## CsCl-type potassium iodide
r2SCAN+rVV10 results
distance between the nearest potassium and iodine atoms: 3.67 Å

## Cr1 S6 V3 (P-1)
r2SCAN results
distance between the nearest vanadium and sulfur atoms: 2.35 Å
distance between the nearest chromium and sulfur atoms: 2.40 Å

## Be2 Br6 Hg1 (C2/c)
r2SCAN+rVV10 results
distance between the nearest beryllium and bromine atoms: 2.16 Å
distance between the nearest mercury and bromine atoms: 2.61 Å

## Mg1 Pt1 Y1 Zn1 (F-43m)
r2SCAN results
distance between the nearest magnesium and platinum atoms: 2.92 Å
distance between the nearest yttrium and zinc atoms: 2.92 Å

## ScAg3Zn8 (P3m1)
r2SCAN results
nearest-neighbour Zn–Zn distance: 2.46 Å
distance between the nearest silver and zinc atoms: 2.90 Å
distance between the nearest scandium and zinc atoms: 2.95 Å

## Ba1 H6 N2 S2 (P-1)
r2SCAN+rVV10 results
distance between the nearest nitrogen and hydrogen atoms: 1.02 Å
nearest-neighbour S–S distance: 2.11 Å
distance between the nearest barium and nitrogen atoms: 3.00 Å

## Ta3Si (Pnma)
r2SCAN results
distance between the nearest tantalum and silicon atoms: 2.58 Å

## F9 Rb3 Zn2 (R-3c)
r2SCAN results
distance between the nearest zinc and fluorine atoms: 1.88 Å
distance between the nearest rubidium and fluorine atoms: 2.91 Å